First-principles data

Calculations on the reaction Ru(tmm)(CO)3* → Ru(CO)3* + tmm* on Ru(0001) precovered with 3.1 tmm per nm² (1.59 nm² cell, tmm: trimethylenemethane) with RPBE//rev-vdW-DF2 (remark: only an estimate, as no saddle converged) yield an ETS − E(gas-phase reactant) of 6.00 eV. With optB88-vdW//rev-vdW-DF2, we obtain for the loss of one O atom from adsorbed MoO2Cl2 to the Mo(110) surface, leaving MoOCl2* and O*, at a chlorine precoverage of 5.3 atoms per nm² (1.12 nm² surface supercell) (remark: the same calculation in rev-vdW-DF2 missed its lab check on clean surfaces' barriers; the layer rearranges into a higher form than its reference, and a lower one may exist) an ETS − E(gas-phase reactant) of -3.38 eV and a TS energy shift, covered minus clean surface, gas-referenced of 1.34 eV.